Ge7Si (R3m); r2SCAN meta-GGA; computed max. energy gap near E$_F$ 0.514 eV; computed occupied-unoccupied gap 0.514 eV
alpha-quartz GeO2 (P3221), neutral O interstitial, 27-atom cell; r²SCANh; computed max. energy gap near E$_F$ 3.890 eV; computed occupied-unoccupied gap 3.890 eV [expt.: undoped GeO2 (hexagonal, quartz type, P3121): band gap = 6.6 eV]
SnSi$_4$C$_5$ (#82); DFT (PBEsol); computed max. energy gap near E$_F$ 1.534 eV; computed occupied-unoccupied gap 1.534 eV
T2-MgAl$_2$C$_2$, substitutional silver on the magnesium site (Ag$_\text{Mg}$), site fraction 1/9; HSE06 hybrid DFT (remark: doubtful); computed max. energy gap near E$_F$ 1.880 eV; total spin magnetic moment of the cell 0.250 μ_B; highest spin moment of any atom 0.039 μ_B